PbSn2ZnSe4 (lead tin zinc selenide) (Pmm2, #25)
functional: SevenNet-0 (machine-learned potential)
lowest optical phonon at the zone centre (negative if imaginary): -105.6 cm⁻¹

YTaO4 (yttrium tantalate) (P-4m2, #115), at p = 10 GPa
functional: SevenNet-0 (machine-learned potential)
lowest optical phonon at the zone centre (negative if imaginary): -51.83 cm⁻¹

intermetallic Cu7Ag (Fm-3m, #225)
functional: PBEsol
lowest optical phonon at the zone centre (negative if imaginary): 94.64 cm⁻¹

V4AuAlB2 (vanadium gold aluminum boride) (P-6m2, #187)
functional: HSE06
lowest optical phonon at the zone centre (negative if imaginary): 85.91 cm⁻¹

Ba2SrBr6 (P-62m)
functional: PBEsol
lowest optical phonon at the zone centre (negative if imaginary): 49.48 cm⁻¹
mean electronic relative permittivity: 3.933
long-wavelength refractive index (mean over directions): 1.983
birefringence (extraordinary less ordinary index): -0.040

NbRu2Al3 (P4/mmm)
functional: PBEsol
lowest optical phonon at the zone centre (negative if imaginary): 123.7 cm⁻¹

WS2 (tungsten disulfide), two-dimensional crystal, in-plane strain: +0.5%, biaxial
functional: PBEsol
lowest optical phonon at the zone centre (negative if imaginary): 293.8 cm⁻¹

intermetallic TaRuFeAl (F-43m, #216)
functional: HISS
lowest optical phonon at the zone centre (negative if imaginary): 213.1 cm⁻¹

intermetallic ZrMnNi6 (P4/mmm, #123)
functional: MACE-MPA-0 (machine-learned potential)
lowest optical phonon at the zone centre (negative if imaginary): 126.3 cm⁻¹

Co3Cu (P63/mmc)
functional: EAM (force field)
lowest optical phonon at the zone centre (negative if imaginary): 125.1 cm⁻¹

RbMgLiTe2 (rubidium magnesium lithium telluride) (I-4m2, #119)
functional: PBEsol
lowest optical phonon at the zone centre (negative if imaginary): 51.29 cm⁻¹
mean electronic relative permittivity: 5.080
long-wavelength refractive index (mean over directions): 2.254
birefringence (extraordinary less ordinary index): -0.072

LaCoIr (Imma), at 5 GPa
functional: PBEsol
lowest optical phonon at the zone centre (negative if imaginary): 73.03 cm⁻¹

half-Heusler TiPdGe
functional: SevenNet-0 (machine-learned potential)
lowest optical phonon at the zone centre (negative if imaginary): 162.8 cm⁻¹

ordered In0.875Al0.125P (Pmm2, #25)
functional: PET-MAD-S 1.6 (machine-learned potential)
lowest optical phonon at the zone centre (negative if imaginary): -30.61 cm⁻¹

intermetallic Ti6CoPd (Pm-3, #200)
functional: LDA
lowest optical phonon at the zone centre (negative if imaginary): 117.9 cm⁻¹

Nb4TaC4 (niobium tantalum carbide) (I4/m, #87)
functional: MACE-MPA-0 (machine-learned potential)
lowest optical phonon at the zone centre (negative if imaginary): 93.72 cm⁻¹